DFT results

Task: estimate the r2SCAN+rVV10 with HSE06 band edges result for a tetragonal K2MgH4(001)/cubic silicon(110) stack, lattice match 4.
Answer: valence-band edge of K2MgH4 above that of Si -0.0755 eV and conduction-band edge of K2MgH4 above that of Si 3.41 eV

Q: What does r2SCAN+rVV10 give for monolayer zirconium nitride iodide stacked on monolayer MgAl2Se4?
A: The interlayer adhesion energy is 13.0 meV Å⁻², the d_int is 3.68 angstrom and the interface dipole Δ is 0.0239 eV.

Task: estimate the r2SCAN+rVV10 result for rhombohedral KErS2(0001) on orthorhombic tantalum(V) nitride (001).
Answer: work of separation 0.748 J m-2, minimum interfacial distance 2.55 angstrom and interface dipole Δ -3.18 eV

Task: estimate the r2SCAN+rVV10 with HSE06 band edges result for a cubic germanium telluride (110)/tetragonal barium ditelluride (101) stack.
Answer: valence-band edge of GeTe above that of BaTe2 0.248 eV and conduction-band edge of GeTe above that of BaTe2 -0.551 eV

Task: estimate the r2SCAN+rVV10 result for polar orthorhombic hafnia-structured hafnium oxide (210) with a ruthenium aluminide (110) overlayer.
Answer: metal–substrate distance 1.76 angstrom

Task: estimate the r2SCAN+rVV10 result for Os(0001) on Ta-ended TaN(10−11) (tungsten carbide structure).
Answer: work of separation 5.11 J m-2, W_ad (capped at 2γ_metal) 5.11 J m-2, contact angle 66.3 degrees and metal–substrate distance 2.34 angstrom

Task: estimate the HSE06 + SOC result for GaSb/In0.9375Al0.0625As0.5Sb0.5 on GaSb(001).
Answer: conduction-band edge of In0.9375Al0.0625As0.5Sb0.5 above that of GaSb -0.557 eV, valence-band edge of GaSb above that of In0.9375Al0.0625As0.5Sb0.5 0.162 eV and calculated energy gap of GaSb 0.589 eV

Task: estimate the r2SCAN+rVV10 result for tetragonal NbPd3(001) on monoclinic Gd3BiO3(100) (remark: this method failed a lab check: work of separation).
Answer: work of separation 2.42 J m-2

Task: estimate the r2SCAN+rVV10 with HSE06 band edges result for a cubic lanthanum monotelluride (100) contact on chalcopyrite CuBS2(110) (remark: this method failed a lab check: a barrier's change between two metals on one substrate).
Answer: n-type SBH 0.847 eV and p-type SBH 1.89 eV

Task: estimate the DFT-r2SCAN result for Ga3Fe in P4_2/mnm.
Answer: bulk modulus 118 GPa

Task: estimate the DFT-r2SCAN result for LaTiGe3 in P63/mmc.
Answer: cell volume per atom 20 A^3/atom

Task: estimate the r2SCAN+rVV10 with HSE06 band edges result for a rhombohedral BiAlO3(11-20)/monoclinic niobium pentoxide (100) stack.
Answer: valence-band edge of BiAlO3 above that of Nb2O5 0.497 eV and conduction-band edge of BiAlO3 above that of Nb2O5 0.0697 eV